Calculated properties

wurtzite AlN with Mg on 8.33% of the cation sites and Hf on 8.33% of the cation sites, stress-free, one quasi-random Al40Mg4Hf4N48 cell, lowest unconstrained path found for polarization reversal in 48 formula units; PBEsol (remark: not checked against measurements); switching barrier: 81.0 meV per formula unit
SiMe2Cl2 adsorbed on amorphous SiO2 with 4.1 OH per nm², coverage 0.69 per nm², intact; r2SCAN+rVV10 (remark: one small patch, and a learned potential made the glass; the surface is metastable, as it has a lower form); deformation energy of the surface: 0.09 eV; deformation energy of the adsorbate: 0.02 eV; interaction energy of the deformed adsorbate and surface: -0.89 eV; nonlocal dispersion term of the adsorption energy: -0.38 eV
Si(111) with one H on each top Si atom, etch step (*Si)SiF3 → *SiF + SiF2(g) (SiF2 leaving; once the site has reacted with 2 HF), 1.15 nm^2 surface supercell; HSE06-D3(BJ)//r2SCAN+rVV10 with a CCSD(T) cluster correction (remark: r2SCAN+rVV10 missed its lab check on desorption); reaction energy (to the separated products): 2.03 eV; desorption energy of the gaseous product: 0.40 eV
the gas-phase dissociation GaMe2Cl → GaMeCl + CH3; ωB97M-V//ωB97X-D3(BJ) (remark: not checked against measurements); bond dissociation energy at 0 K: 3.20 eV
single WSe2 sheet on a polar monolayer In2S3 substrate of the α-In2Se3 structure type, (2×2)/(√3×√3)R30° supercell, polar layer strained to match, polarization pointing away from WSe2 on its octahedral side; rev-vdW-DF2 (remark: not checked against measurements; rough, as the gap is nearly or fully closed); interlayer binding energy: 16.67 meV/Å²; interlayer spacing between the facing atomic planes: 3.330 Å
unimolecular decomposition InCl2Br⁻ → Br + InCl2⁻ in vacuum; ωB97M-V//ωB97X-D3(BJ) (remark: not checked against measurements); dissociation energy at 0 K: 2.25 eV
free pair of neutral tin and tellurium atoms, lowest-energy spin-unrestricted solution found; scalar-relativistic r2SCAN; expectation value of S² (0.8 Å apart): 2.12; expectation value of S² (0.9 Å apart): 0.00; expectation value of S² (1 Å apart): 0.00; expectation value of S² (1.1 Å apart): 0.00; expectation value of S² (1.2 Å apart): 0.00; expectation value of S² (1.3 Å apart): 0.00
hydroxylated (001) surface of anatase TiO2 with 4.7 terminal OH groups per nm², S atom (in C2H5S; bonded to C, and to Ti of the surface; accepting an H bond from O) of the adsorbed product of the step OH* + EtSH → SEt* + H2O, adsorbed at a surface density of 0.78 × 10¹⁴ per cm²; HSE06 ΔSCF on r2SCAN+rVV10 geometries (remark: its lab check passed, but had no case like this; the real surface's full reconstruction is left out; the product may have lower forms); core-level S 2p3/2 binding energy (from the vacuum level of the adsorbate-free surface, calibrated to one measured line): 167.12 eV
free pair of neutral copper and tungsten atoms, energies in the center-of-mass system, collision at zero impact parameter, lowest state found; scalar-relativistic CCSD(T) (remark: not checked against measurements); distance of closest approach (at 300 eV): 0.859 Å
WCl3 (space group R-3); rev-vdW-DF2 (remark: has imaginary modes; open d shells are described poorly without a U; only collinear orders in a small cell were searched); net magnetic moment per formula unit: 0.00 μB; largest atomic moment: 0.35 μB
aqueous conversion of [CuF2(H2O)4] (octahedral, doublet) to [CuF2(H2O)3] (square pyramidal, doublet), any H2O consumed or released counted as liquid water; r2SCAN-D4/SMD//B3LYP-D4 with no outer waters (remark: not checked against measurements); standard Gibbs energy change at 25 °C: -4.5 kJ/mol
low-k organosilicate glass (SiCOH) with a 1:3 CH3:Si ratio (Si30C10O55H30 supercell), reaction Si-O + H2O → Si-OH + H-O of one molecule with one Si-O bond, product of attack on a representative 1.62 Å Si–O bond, attacked Si initially coordinated by 4 O, leaving O by 2 Si at 132° to that bond; r2SCAN+rVV10 (remark: the glass is a bond-switching model); Bader charge of the attacked Si: 3.26 e; Bader charge of the leaving O: -1.50 e; Bader charge of the molecule's O: -1.49 e; Bader charge of the transferred H: 0.69 e